[PBEsol] CdZnSnO4 in Imma: a-axis lattice constant = 6.171 angstrom, unit cell dimension b = 6.414 angstrom, lattice parameter c = 9.070 angstrom, D_calc = 6.670 g/cm3, mean nearest-neighbour (NN) spacing = 2.055 angstrom, Cd–neighbour distance averaged over the 6 closest atoms = 2.276 angstrom